Compound	Space group	Theory	Result
Ba<sub>3</sub>Pd<sub>2</sub>Bi<sub>3</sub>	Cmcm, no. 63	r²SCAN+rVV10	field gradient Vzz (Pd) 3.83 ×10²¹ V/m²; field gradient's asymmetry (Pd) 0.73; quadrupole coupling size (Pd) 61.1 MHz; highest NQR line (Pd) 16.9 MHz
CaAlSi<sub>2</sub>	P-3m1, no. 164	r2SCAN	field gradient Vzz (Ca) 0.60 ×10²¹ V/m²; field gradient's asymmetry (Ca) 0.00; quadrupole coupling size (Ca) 0.590 MHz; highest NQR line (Ca) 0.126 MHz; field gradient Vzz (Al) 0.83 ×10²¹ V/m²; field gradient's asymmetry (Al) 0.00
NaAcSe<sub>2</sub>	R-3m, no. 166	r²SCAN+rVV10	field gradient Vzz (Se) -0.46 ×10²¹ V/m²; field gradient's asymmetry (Se) 0.00
KAgMoCl6	P-31c	r²SCAN+U+rVV10	field gradient Vzz (K) -0.40 ×10²¹ V/m²; field gradient's asymmetry (K) 0.00; quadrupole coupling size (K) 0.585 MHz; highest NQR line (K) 0.292 MHz; field gradient Vzz (Ag) 2.47 ×10²¹ V/m²; field gradient's asymmetry (Ag) 0.00
ordered Mg<sub>2</sub>In<sub>2.5</sub>Ga<sub>0.5</sub>	P4/mmm, no. 123	r2SCAN	field gradient Vzz (Ga) -1.11 ×10²¹ V/m²; field gradient's asymmetry (Ga) 0.00; quadrupole coupling size (Ga) 4.60 MHz; highest NQR line (Ga) 2.30 MHz
Y<sub>2</sub>AuO<sub>4</sub>	I4/mmm, no. 139	r2SCAN	field gradient Vzz (Y) 6.67 ×10²¹ V/m²; field gradient's asymmetry (Y) 0.00
GdMgPd	P-62m, no. 189	r2SCAN	field gradient Vzz (Gd) 3.52 ×10²¹ V/m²; field gradient's asymmetry (Gd) 0.08; quadrupole coupling size (Gd) 108 MHz; highest NQR line (Gd) 54.1 MHz; field gradient Vzz (Mg) 0.43 ×10²¹ V/m²; field gradient's asymmetry (Mg) 0.73
Sr<sub>3</sub>Sc<sub>2</sub>Ge<sub>3</sub>O<sub>12</sub> garnet	-	r2SCAN	field gradient Vzz (O) 9.79 ×10²¹ V/m²; field gradient's asymmetry (O) 0.16; quadrupole coupling size (O) 6.06 MHz; highest NQR line (O) 1.81 MHz
C<sub>14</sub>H<sub>13</sub>BN<sub>6</sub>ORuS	P-1, no. 2	r²SCAN+rVV10	field gradient Vzz (Ru) 9.46 ×10²¹ V/m²; field gradient's asymmetry (Ru) 0.41; quadrupole coupling size (Ru) 105 MHz; highest NQR line (Ru) 30.6 MHz; field gradient Vzz (B) -1.39 ×10²¹ V/m²; field gradient's asymmetry (B) 0.11
La<sub>3</sub>Y<sub>2</sub>ScTe<sub>6</sub>	C2/m, no. 12	r²SCAN+rVV10	field gradient Vzz (Y) 0.32 ×10²¹ V/m²; field gradient's asymmetry (Y) 0.84; field gradient Vzz (Sc) -0.37 ×10²¹ V/m²; field gradient's asymmetry (Sc) 0.11; quadrupole coupling size (Sc) 1.97 MHz; highest NQR line (Sc) 0.422 MHz
Sr2Pt6SiAs	R-3m	r2SCAN	field gradient Vzz (Sr) -4.13 ×10²¹ V/m²; field gradient's asymmetry (Sr) 0.00; quadrupole coupling size (Sr) 30.5 MHz; highest NQR line (Sr) 5.08 MHz; field gradient Vzz (Si) -4.49 ×10²¹ V/m²; field gradient's asymmetry (Si) 0.00
YPd<sub>5</sub>As<sub>2</sub>	Immm, no. 71	r2SCAN	field gradient Vzz (Y) -2.69 ×10²¹ V/m²; field gradient's asymmetry (Y) 0.88; field gradient Vzz (As) 4.82 ×10²¹ V/m²; field gradient's asymmetry (As) 0.53; quadrupole coupling size (As) 36.2 MHz; highest NQR line (As) 19.0 MHz
Ca<sub>4</sub>Cu<sub>3</sub>Ag	Pmm2, no. 25	r2SCAN	field gradient Vzz (Ag) 5.70 ×10²¹ V/m²; field gradient's asymmetry (Ag) 0.59
Ag<sub>4</sub>SnSe<sub>4</sub>	Cmcm, no. 63	r²SCAN+rVV10	field gradient Vzz (Sn) 1.96 ×10²¹ V/m²; field gradient's asymmetry (Sn) 0.73
LaY<sub>5</sub>In<sub>3</sub>	P6<sub>3</sub>/mcm, no. 193	r2SCAN	field gradient Vzz (La) 7.44 ×10²¹ V/m²; field gradient's asymmetry (La) 0.00; quadrupole coupling size (La) 37.0 MHz; highest NQR line (La) 7.94 MHz; field gradient Vzz (In) 2.74 ×10²¹ V/m²; field gradient's asymmetry (In) 0.84
Cs<sub>2</sub>YPuS<sub>4</sub>	P2/m, no. 10	r²SCAN+rVV10	field gradient Vzz (Y) 2.65 ×10²¹ V/m²; field gradient's asymmetry (Y) 0.05